First-principles data

1. tetragonal Zn7CuO8 (P4/mmm, No. 123): DFT-PBEsol atomic volume 9.6 Å³/atom
2. Ta5Ag3 (Cmm2): hybrid DFT (HSE06) N(E) within ~0.2 eV of EF 0.652 states/eV per atom
3. Hf2MnCo3 (R-3m), -0.5% biaxial strain in the (0001) plane: DFT (r2SCAN) magnetic moment per atom 0.91 μ_B/atom
4. orthorhombic Hf2SSeTe2 (Pmm2, No. 25), under 1 GPa pressure: DFT-PBEsol atomic volume 26.8 Å³/atom
5. La6InSn2 (P-62m): DFT (LDA) N(E) within ~0.2 eV of EF 1.433 states/eV per atom
6. NbWIrCu (Pmm2): RPA@r2SCAN formation enthalpy -0.11 eV atom⁻¹
7. trigonal BaSr2Ti3O9 (P-3m1, No. 164), +2.4% biaxial (0001) strain at constant perpendicular cell length: SevenNet-l3i5 (machine-learned potential) energy relative to the unstrained structure 16.96 meV per atom, average in-plane stress (tensile positive) 8.659 GPa
8. monoclinic Ca2NbN3 (C2/c, No. 15): DFT-PBEsol atomic volume 15.4 Å³/atom